{"compound": "Co", "space_group": "Fm-3m", "system": "F-O complex (off-center substitutional F at the Co site, interstitial O), 108-site cell, pair separation 2.43 Å, no common host neighbours, F with 4 and O with 5 Co neighbours", "method": "DFT-r2SCAN", "shortest O-Co distance [Å]": 1.91}